SiO2 (amorphous, surface OH: 4.1 nm⁻²), band of the symmetric Si-O stretch of OH bonded to Si (mixed with the Si-O stretch of OH bonded to Si; bend of OH bonded to Si; one mode per cell) at the reacting site before the step O-H* + SiMe3Cl → O-SiMe3* + HCl, simulation cell of 1.5 nm² by r2SCAN+rVV10 (remark: such values missed their lab check in r2SCAN+rVV10; one small patch, and a learned potential made the glass) -> harmonic frequency ω 967 1/cm